Computed values

According to HSE06 hybrid DFT, tetragonal FeAl₂N₃ in I4̄m2 has a computed smallest direct band-gap energy E_g,dir of 3.70 eV.
At the HSE06 hybrid DFT level, orthorhombic Be₃AlPSe₃ in Pmn2₁ shows a computed smallest direct band-gap energy E_g,dir of 2.55 eV, a computed E_g (with SOC) of 2.54 eV, a volumetric mass density of 3.72 g/cm³ and a decomposition energy ΔE_d (compound minus competing phases) of 23 meV/atom.
At the HSE06+D3 level, monoclinic SbSiSe₃ in P2₁/c shows a computed smallest direct band-gap energy E_g,dir of 2.01 eV, a volumetric mass density of 5.28 g/cm³ and a decomposition energy ΔE_d (compound minus competing phases) of 43 meV/atom.
At the HSE06 hybrid DFT level, monoclinic Zr(SeO₃)₂ in P2₁/c shows a computed smallest direct band-gap energy E_g,dir of 5.22 eV and a computed E_g (with SOC) of 5.22 eV.